crystal & space group & case & functional & remark & result \\
\hline
H interstitial near where SiO₂ meets the (11̄00) face of GaN & - & 3.3 Å inside a-SiO₂ from interface 1, coordinated by 1 O (q = +1) or 1 Si (q = -1) & TASK & one site in one model; a metastable level in HSE06; the same calculation in HSE06 missed its lab check & E(0/-1) − E_V, with E_V of GaN 0.73 eV \\
MgCp2 adsorbed on Si(100)-(2×1), with one F on each dimer atom & - & non-dissociative adsorption, θ = 0.85 nm⁻² & ωB97M-V//r2SCAN+rVV10 & not checked against measurements & E_ads (negative for stable adsorption) -0.43 eV \\
beta-silicon nitride & No. 176 & complex of a silicon-on-nitrogen antisite and a silicon-on-nitrogen antisite, lowest-energy configuration for each charge state & HSE06 & the pair may not be bound; not checked against measurements & lowest principal value of the defect elastic dipole, q = +2, Fermi energy at the valence-band maximum (expansion positive) 12.2 eV; elastic dipole tensor, middle principal component, q = +2, E_F at VBM, positive if the defect expands the lattice 69.4 eV; largest principal value of the elastic dipole tensor in charge state +2 with the Fermi level at the VBM (positive for lattice expansion) 69.4 eV \\
gaseous Ni(NMe2) & - & name: (dimethylamido)nickel & G0W0@ωB97X-D3(BJ)//ωB97X-D3(BJ) & not checked against measurements & E_B of occupied level 19 (numbered from the HOMO, degenerate levels grouped) 26.6 eV \\